- the gas-phase ion-pair formation e⁻ + GaCl3(SMe2) → GaCl2(SMe2)⁺ + Cl⁻ + e⁻: ωB97M-V//ωB97X-D3(BJ) (remark: not checked against measurements) thermochemical onset at 0 K 7.28 eV
- reactant complex (RC) for the ligand-exchange reaction TaCl5 + AlH(CH3)2 → TaHCl4 + Al(CH3)2Cl in the gas phase, S = 0: PBE0-D3(BJ)//ωB97X-D3(BJ) (remark: not checked against measurements) 298 K enthalpy referenced to the isolated reactants -78.3 kJ/mol
- amorphous Ga-Zn oxide (Ga:Zn = 2:1), Ga atom (bonded to 4 O; 3.48 Å from the defect) at an O vacancy (charge +2; the missing O was bonded to 3 Ga; nearest metals Ga at 2.0 Å, Ga at 2.2 Å, Ga at 2.4 Å, Zn at 3.1 Å and Ga at 3.1 Å): DFT (r2SCAN) (remark: not checked against measurements; a learned potential made the glass; without the cell's charged background, about 0.2 eV higher per unit of positive charge; with the core hole its sign may differ) ΔEB(Ga 1s, initial state) with respect to the pristine-film Ga average -0.04 eV, defect-induced initial-state shift in the Ga 1s binding energy of the same atom -0.06 eV
- HfCl4 on NH2/H-terminated AlN(10-10), one NH2 per top Al and one H per top N, non-dissociative adsorption, θ = 1.08 nm⁻²: rev-vdW-DF2//r²SCAN+rVV10 (remark: not checked against measurements) adsorption energy, defined as E(adsorbate/surface) − E(surface) − E(free adsorbate) -1.87 eV
- a-InZnO (In:Zn = 5:1), O atom (bonded to 4 In; 3.48 Å from the defect) at interstitial H (charge -1; as a hydroxyl; nearest metals In at 2.5 Å, In at 2.6 Å, In at 2.6 Å, In at 2.7 Å and In at 3.0 Å): DFT (r2SCAN) (remark: such values missed their lab check; a learned potential made the glass; it may ionize in a larger cell; metals trap two of the electrons, and in HSE06 such forms are almost never as stable as charge +1; includes a lasting rearrangement of the glass) oxygen-17 quadrupolar coupling C_Q -1.81 MHz, EFG tensor asymmetry 0.55
- α-cristobalite-type SiO2(101) with 4.9 CH3/nm² attached to surface silicon atoms, F atom (in F2N; bonded to N; one of 2 alike) of reacted NF3 (split into CH3F2N (with CH3 from the slab, with no bond to the surface) and F (on Si)), coverage 0.61 × 10¹⁴ cm⁻²: r²SCAN+rVV10 (remark: other products may be lower) fluorine–nitrogen bond length 1.41 Å, Δz above the uppermost heavy atom of the adsorbate-free surface 1.5 Å
- pair of neutral B and Ag atoms in vacuum, lowest-energy spin-unrestricted solution found: scalar-relativistic r²SCAN number of excess majority-spin electrons at a distance of 0.125 Å 2, number of excess majority-spin electrons at a distance of 0.15 Å 2, number of excess majority-spin electrons at a distance of 0.2 Å 2, number of excess majority-spin electrons at a distance of 0.25 Å 2, number of excess majority-spin electrons at a distance of 0.3 Å 2, number of excess majority-spin electrons at a distance of 0.35 Å 2
- amorphous 4:2:3 indium-gallium-zinc oxide, Ga atom (neighbours O at 1.83, 1.89, 1.91, 1.99 and 2.17 Å; nearest metal Zn at 2.86 Å), pristine structure from quench run 2: LAK ΔSCF on r²SCAN geometries (remark: not checked against measurements; a learned potential made the glass) Ga 2p core-level shift (CLS) from the mean Ga binding energy in the pristine film 0.09 eV
- YIrGe (No. 62), r2SCAN cell and atomic positions, with c > a > b: DFT (PBEsol) mean Fermi velocity vF 4.12 ×10⁵ m/s
- pair of neutral H and Se atoms in vacuum, lowest state found, referenced to the free atoms: scalar-relativistic MP2 (remark: not checked against measurements) interaction energy at a separation of 0.6 Å 47.17 eV, interaction energy at a separation of 0.7 Å 26.91 eV, interaction energy at a separation of 0.8 Å 14.47 eV, interaction energy at a separation of 0.9 Å 6.835 eV, interaction energy at a separation of 1 Å 2.210 eV, interaction energy at a separation of 1.1 Å -0.526 eV
- CH3C(CH2)CH2* on Mo(111): rev-vdW-DF2 (remark: this method missed its lab check) energy of formation from CH4(g) and H2(g) 2.10 eV
- YAG (Y3Al5O12), lanthanum substitutional on aluminum, Wyckoff 16a site, 6-fold coordinated by O, mean neighbour distance 1.92 Å: hybrid DFT (HSE06) (remark: less sure for a partly filled d or f shell; a charge may not be stable; the host's gap may be too narrow) (+/0) level relative to the valence band maximum 0.40 eV, (+/0) level's depth below the conduction band minimum 5.90 eV